DFT results

MgZnSeTe (R3m), -0.8% biaxial strain in the (0001) plane
functional: SevenNet-l3i5 (machine-learned potential)
cell volume per atom: 28.2 Å³/atom

Ti₂HfMg₃N₆ (C2/m)
functional: PBEsol
cell volume per atom: 10.2 Å³/atom

SbSeCl (C2/m), +3% biaxial strain in the (100) plane
functional: HSE06+D3
cell volume per atom: 29.3 Å³/atom

ordered InSe₀.₅S₀.₅ (R3m)
functional: PET-MAD-S 1.6+D3(BJ) (machine-learned potential)
cell volume per atom: 27.6 Å³/atom